Calculated properties

monoclinic VTeI (No. 11) by r2SCAN+rVV10 -> electrons per atom (filled shells, V 3d) 3.8, band centre from the valence band top (filled shells, V 3d) -1.54 eV, electrons per atom (filled shells, Te 5s) 1.8, band centre from the valence band top (filled shells, Te 5s) -10.88 eV, electrons per atom (filled shells, Te 5p) 4.4, band centre from the valence band top (filled shells, Te 5p) -2.39 eV
orthorhombic Pa2U2Se7 (No. 44) by r²SCAN -> nearest neighbours (Pa–Se) 2.87 Å, nearest neighbours (U–Se) 2.87 Å
orthorhombic Ti2Ir3Al (No. 65) by r²SCAN -> unscreened plasma energy of free electrons 4.00 eV, least unscreened plasma energy over polarisations 2.49 eV, lowest plasmon 19.71 eV, sunlight absorbed by an opaque piece 46 %, daylight through a 10 nm film 22 %, width of hyperbolic range 0.00 eV
La4Ir4Ge3 (C2/c) by r²SCAN -> mean Bader basin volume (La) 21.4 Å³, mean Bader basin volume (Ir) 24.5 Å³, mean Bader basin volume (Ge) 18.6 Å³
monoclinic Pt6Bi2As (No. 12) by r²SCAN -> volume 18.5 Å³/atom
SbF4 (P21/c) by r2SCAN+rVV10 -> electron mass (at 8° from the normal to the ab plane) 0.61 m_e, electron mass (at 8° from a) 2.0 m_e, electron mass (along b) 2.4 m_e
NaTl2Cu2F6 (C2/m) by r²SCAN -> net magnetic moment 0.09 μB/atom
monoclinic Cs2SrPaSe4 (No. 10) by HSE06 -> computed least direct gap 2.19 eV
tetragonal V15WFe4 (No. 123) by r²SCAN -> states at the Fermi level 0.91 per eV per atom
Y3MgCu3 (Cmcm) by r²SCAN -> states at the Fermi level per eV per atom of its element (Y 4d) 1.25, states at the Fermi level per eV per atom of its element (Cu 3d) 0.096
PrNiGe3 (Cmmm) by r²SCAN -> elastic constant (C11) 189 GPa, elastic constant (C12) 57.0 GPa, elastic constant (C13) 47.4 GPa, elastic constant (C22) 246 GPa, elastic constant (C23) 52.5 GPa, elastic constant (C33) 173 GPa
Rb2CuBrCl3 (Aea2) by r2SCAN+U+rVV10 -> other spins edge below the valence band top 0.43 eV, other spins edge above the conduction band bottom 3.38 eV
monoclinic WNi6Rh2 (No. 12) by r²SCAN -> computed band gap with spin-orbit coupling 0.00 eV
tetragonal ScCrRu2C (No. 123) by r²SCAN -> absorption of a small sphere in water (400 to 700 nm) 9.7 μm²/μm³, absorption of a small sphere in water (700 to 1350 nm) 2.2 μm²/μm³
rhombohedral ordered YAs0.5P0.5 (No. 166) by r²SCAN -> colour CIELAB (L*) 66, colour CIELAB (a*) 2, colour CIELAB (b*) 1, colour CIELAB (C*) 2
KAc2CuO5 (P4/mbm) by r²SCAN -> electrons per atom (filled shells, Ac 5f) 0.4, band centre from the valence band top (filled shells, Ac 5f) -1.65 eV, electrons per atom (filled shells, O 2p) 4.8, band centre from the valence band top (filled shells, O 2p) -1.84 eV